{"formula": "ordered Si₀.₂₅Ge₀.₇₅S", "sg": "No. 8", "xc": "DFT-LDA", "remark": "doubtful: it includes the strain energy of another functional's geometry", "energy of mixing from SiS and GeS in the Cmc21 structure [meV/atom]": 1.465}